Calculated properties

* one B-for-Si substitution 0.4 Å deep in TaSi$_{2}$(10-12) with Si termination, relaxed B position: off-site: rev-vdW-DF2 height of B above the clean surface's top atoms -1.24 Å, displacement of B from the lattice site 0.93 Å, distance from B to the nearest Si 2.06 Å, distance from B to the nearest Ta 2.29 Å, Bader charge of B -1.25 e, largest displacement of a host atom 0.17 Å
* B in place of one Si atom 0.3 Å below the Ni/Si-terminated NiSi(111) surface, axes b < a < c: rev-vdW-DF2 height of B above the clean surface's top atoms -0.64 Å, displacement of B from the lattice site 0.57 Å, distance from B to the nearest Ni 1.96 Å, distance from B to the nearest Si 2.21 Å, Bader charge of B -0.24 e, largest displacement of a host atom 0.60 Å
* B in place of one Al atom in the top plane of the Al/Ni-terminated NiAl(110) surface: rev-vdW-DF2 height of B above the clean surface's top atoms -0.49 Å, displacement of B from the lattice site 0.49 Å, distance from B to the nearest Ni 2.13 Å, Bader charge of B -0.26 e, largest displacement of a host atom 0.34 Å
* B_Mo in Mo(100) (site depth 3.0 Å): rev-vdW-DF2 height of B above the clean surface's top atoms -3.72 Å, displacement of B from the lattice site 0.69 Å, distance from B to the nearest Mo 2.36 Å, Bader charge of B -0.68 e, largest displacement of a host atom 0.08 Å
* atomic boron incorporated interstitially just below the (0001)-oriented Ru surface, B: 1.7 at./nm², strongest-binding site 2.15–4.3 Å deep: rev-vdW-DF2 height of B above the clean surface's top atoms -3.10 Å, distance from B to the nearest Ru 2.02 Å, Bader charge of B -0.02 e
* B_Si defect 2.3 Å beneath the Mo/Si-terminated tetragonal MoSi$_{2}$(110) surface: rev-vdW-DF2 height of B above the clean surface's top atoms -2.23 Å, displacement of B from the lattice site 0.23 Å, distance from B to the nearest Mo 2.31 Å, distance from B to the nearest Si 2.33 Å, Bader charge of B -0.53 e, largest displacement of a host atom 0.30 Å
* Si/Ti-terminated Ti$_{5}$Si$_{3}$(0001) with one Ti atom 3.8 Å below the surface replaced by B, relaxed B position: off-site: rev-vdW-DF2 height of B above the clean surface's top atoms -3.83 Å, displacement of B from the lattice site 0.93 Å, distance from B to the nearest Si 2.09 Å, distance from B to the nearest Ti 2.33 Å, Bader charge of B -1.19 e, largest displacement of a host atom 0.28 Å
* Al-terminated γ-TiAl(110) with one Ti atom replaced by B at a depth of 1.3 Å, hkl relative to the axes of the 4-atom unit cell: rev-vdW-DF2 (remark: metastable, as a structure with a displaced host atom lies lower) height of B above the clean surface's top atoms -0.72 Å, displacement of B from the lattice site 0.59 Å, distance from B to the nearest Al 2.42 Å, distance from B to the nearest Ti 2.69 Å, Bader charge of B -1.65 e, largest displacement of a host atom 0.23 Å
* single B-for-Si substitution 0.5 Å deep in the Si/Ti-terminated C54-TiSi$_{2}$(131) slab, unit cell with a < b < c: rev-vdW-DF2 (remark: a host atom moved far off its site) height of B above the clean surface's top atoms -0.97 Å, displacement of B from the lattice site 0.62 Å, distance from B to the nearest Si 2.04 Å, distance from B to the nearest Ti 2.38 Å, Bader charge of B -1.32 e, largest displacement of a host atom 1.46 Å
* one boron atom incorporated substitutionally on the tantalum sublattice 0.9 Å beneath the epsilon-TaN(10-11) surface terminated by nitrogen, relaxed B position: off-site: rev-vdW-DF2 height of B above the clean surface's top atoms -0.58 Å, displacement of B from the lattice site 1.08 Å, distance from B to the nearest N 1.44 Å, Bader charge of B 1.25 e, largest displacement of a host atom 0.44 Å
* atomic B on the Al-terminated RuAl(100) surface, 1.4 B atoms/nm², most stable site: rev-vdW-DF2 height of B above the clean surface's top atoms 0.80 Å, distance from B to the nearest Ru 2.18 Å, distance from B to the nearest Al 2.19 Å, Bader charge of B -1.95 e